Compound & Space group & Theory & Fermi-level density of states D(E$_F$) of the bulk crystal [states/(eV atom)] \\
\hline
tantalum monoarsenide & I4$_1$md & PBEsol + non-self-consistent spin-orbit coupling on rescaled r2SCAN geometries & 0.0399 \\
metallic silver & Fm$\bar{3}$m & PBEsol + non-self-consistent spin-orbit coupling on rescaled r2SCAN geometries & 0.263 \\
NiSi2 & Fm-3m & RPBE on rescaled r2SCAN geometries & 0.300 \\
niobium monoarsenide & I4$_1$md & PBEsol on rescaled r2SCAN geometries & 0.0493 \\